Computed values

Within r2SCAN meta-GGA, CaTlInBr3Cl [Cm] is found to have a formation energy from the elements of -1.6 eV per atom. Within PET-MAD-S 1.6 (machine-learned potential), CdHgSe2 [Cm] is found to have a formation energy from the elements of -0.5 eV per atom. In2SnGeTe6 [P31m] was studied in BEEF-vdW, where its formation energy from the elements equals -0.2 eV per atom. AlB2-type niobium diboride was studied in TM, where its formation energy from the elements equals -0.8 eV per atom. In the lab, it shows a formation enthalpy of -60 kcal/mol (298 K). Pt3S8 [R-3] was studied in HSE06 hybrid DFT, where its formation energy from the elements equals -0.1 eV per atom. La2AgSi [Fm-3m] was studied in r2SCAN meta-GGA, where its formation energy from the elements equals -0.5 eV per atom. Within LAK, Lu3Zr2N4 [P-3m1] is found to have a formation energy from the elements of -1.7 eV per atom. Within vdW-DF2, TiTaWAg [P4mm] is found to have a formation energy from the elements of 0.1 eV per atom. ZnMg3SeTeS2 [Pmm2] was studied in r2SCAN meta-GGA, where its formation energy from the elements equals -1.3 eV per atom. Mg3Cd3Zn4Sn2 [I4/mmm] was studied in r2SCAN+rVV10, where its formation energy from the elements equals 0.0 eV per atom. Within HSE06 hybrid DFT, Ru2RhPt [P2/m] (remark: doubtful: it includes the strain energy of another functional's geometry) is found to have a formation energy from the elements of 0.1 eV per atom. ZnCdS2 [I-42d] was studied in DFT (PBEsol), where its formation energy from the elements equals -0.7 eV per atom. SrLaIr [P3m1] was studied in HSE06 hybrid DFT, where its formation energy from the elements equals -0.4 eV per atom. Within DFT-LDA, Zr2S3Te [Pmn21] (remark: doubtful: it includes the strain energy of another functional's geometry) is found to have a formation energy from the elements of -1.4 eV per atom. Ag2CaSnCl6 [R3] was studied in HSE06 hybrid DFT (remark: doubtful: it includes the strain energy of another functional's geometry), where its formation energy from the elements equals -1.3 eV per atom. Within DFT (PBEsol), SrPt3Sn2 [P6/mmm] is found to have a formation energy from the elements of -0.6 eV per atom. YRhPdZn [F-43m] was studied in r2SCAN meta-GGA, where its formation energy from the elements equals -0.7 eV per atom. Within DFT-LDA, Ti2Mo2CN [Imm2] is found to have a formation energy from the elements of -0.8 eV per atom. Within HSE06 hybrid DFT, Sr4Sn2TeSe5 [C2/m] is found to have a formation energy from the elements of -1.5 eV per atom. Within MACE-MPA-0 (machine-learned potential), La4Au2Zn3Ag3 [Fmm2] is found to have a formation energy from the elements of -0.5 eV per atom. BaFeAsO6 [P312] was studied in r2SCAN+rVV10 (remark: not the ground state), where its formation energy from the elements equals -1.9 eV per atom. Within DFT (PBEsol), TiPt4Al3 [P4/mmm] is found to have a formation energy from the elements of -0.9 eV per atom. B3AlN3As [Pm] was studied in SCAN (remark: doubtful: it includes the strain energy of another functional's geometry), where its formation energy from the elements equals -0.7 eV per atom. Tl2SCl6 [Immm] was studied in DFT (PBEsol), where its formation energy from the elements equals -0.6 eV per atom.